DFT results

Ge2SbGaTe5 in P3m1 by vdW-DF-cx (remark: doubtful: it includes the strain energy of another functional's geometry) → ΔE_f -0.1 eV/atom
Nb₃MoO₆ in R3 by PET-OMat-S (machine-learned potential) → atomic volume 12 Å3/atom
SiO₂ in I4₁/amd by r²SCAN → lattice parameter a 3.488 angstrom, unit cell dimension c 8.427 angstrom, crystal density 3.892 g/cm³, average nearest-neighbor distance 1.760 angstrom, shortest nearest-neighbor distance 1.760 angstrom [measured: SiO2 (phase not stated): density 2.65 g/cm³ (crystalline)]
AlAs by GGA-PBE → theoretical minimum direct energy gap 1.754 eV [measured: smallest direct gap 2.95 eV (zincblende, 300 K)]
ReAg₂Cl₆ in R-3, 2D form, 2L by vdW-DF-C09 → E_vac − E_VBM 6.2 eV
ordered CrW₀.₅Mo₀.₅N₂ in P3m1, Ti incorporated on the Mo sublattice (Ti_Mo), 1 out of 4 by rev-vdW-DF2 (remark: doubtful: it includes the strain energy of another functional's geometry) → substitution energy -2.5 eV
PbZrS₃ (010) surface in Pnma, thickness t = 7.4 Å by LDA → surface formation energy 0.7 J m-2
beta-SnTe (001) surface, thickness t = 15.7 Å by PET-OMat-S (machine-learned potential) → surface formation energy 0.2 J m-2